Computed values

compound; symmetry; theory; permittivity at 633 nm (ε1); permittivity at 633 nm (ε2)
intermetallic La2YAg6; #191; r2SCAN meta-GGA; -10; 8.9
V6AuAs; Pm-3; r2SCAN meta-GGA; 3.3; 33
YbPdIn2; Cmcm; r2SCAN meta-GGA; -3.1; 15
niobium vanadium carbide NbV3C2; #74; r2SCAN meta-GGA; 3.1; 22
intermetallic YZn3Ga2; #12; r2SCAN meta-GGA; 1.0; 29
Mg3Rh4Si; R-3m; r2SCAN meta-GGA; -3.8; 16
yttrium zinc germanide YZnGe; #194; r2SCAN meta-GGA; 8.0; 25
calcium ruthenium phosphide CaRuP; #129; r2SCAN meta-GGA; 5.2; 14
VSe2; P63/mmc; r²SCAN+rVV10; 3.8; 13
intermetallic Mg2AgAuGa; #11; r2SCAN meta-GGA; -13; 16
intermetallic Pd4Cu3Ga2; #164; r2SCAN meta-GGA; -9.5; 11
yttrium tungsten carbide Y2WC2; #136; r2SCAN meta-GGA; 1.3; 15
Sc6Ru5Zn; Immm; r2SCAN meta-GGA; 0.22; 14
intermetallic Nd2MgCu2; #127; r2SCAN meta-GGA; -5.9; 14
Sc4As2TeSe; #10; r2SCAN meta-GGA; 6.4; 6.7
intermetallic MgRh2Al; #123; r2SCAN meta-GGA; -3.8; 16
Zr4GeC2Sb; #187; r2SCAN meta-GGA; -0.27; 16
Sr3Pt4Si2; C2/m; r2SCAN meta-GGA; -0.17; 11
La2YAu2; P4/mbm; r2SCAN meta-GGA; -9.0; 11
cobalt nickel silicide CoNi3Si8; #221; r2SCAN meta-GGA; 10; 8.8
intermetallic MnFe2Co; #139; r2SCAN meta-GGA; 5.2; 31
Sc3Cu2Au; P4/mmm; r2SCAN meta-GGA; -3.2; 6.4
intermetallic Sc3Pd4Al; #139; r2SCAN meta-GGA; -4.7; 4.5
indium telluride In3Te; #59; r²SCAN+rVV10; -13; 33
intermetallic MgWRh6; #123; r2SCAN meta-GGA; -12; 45
palladium platinum silver boride Pd2PtAgB; #123; r2SCAN meta-GGA; -9.2; 26
intermetallic LaTa2Ru2; #139; r2SCAN meta-GGA; 4.0; 22
LuB4; P4/mbm; r2SCAN meta-GGA; 0.62; 7.2
Ti6GeSb2; #189; r2SCAN meta-GGA; -3.9; 15
magnesium platinum germanide Mg2PtGe; #194; r2SCAN meta-GGA; 4.5; 21
intermetallic DyMn12; #119; r2SCAN meta-GGA; 2.3; 18
SrIrGe; P4/nmm; r²SCAN+rVV10; 4.4; 15